Q: What does r2SCAN meta-GGA give for the W-S pair (W on Cu's site and S on Cu's site) in cubic copper (Cu) (space group Fm-3m, cubic) (108-site supercell, 4.55 Å apart, on lattice sites 4.37 Å apart, sharing 2 host neighbours)?
A: The change in total relaxation volume on association of the two defects is 0.0 Å^3, the max. displacement of a matrix atom is 0.06 Å, the Bader charge on W is 0.56 e, the d_min(W-Cu) is 2.56 Å, the off-center displacement of W is 0.02 Å and the Bader charge on S is -0.75 e.

Task: estimate the r2SCAN meta-GGA result for the Ru-H pair (Ru on Al's site and interstitial H) in cubic aluminium (Al) (space group Fm-3m, cubic) (108-site supercell, 1.68 Å apart, sharing 4 host neighbours, H beside 5 Al).
Answer: change in total relaxation volume on association of the two defects -0.1 Å^3, max. displacement of a matrix atom 0.05 Å, Bader charge on Ru -2.70 e, d_min(Ru-Al) 2.74 Å, off-center displacement of Ru 0.04 Å and Bader charge on H -0.84 e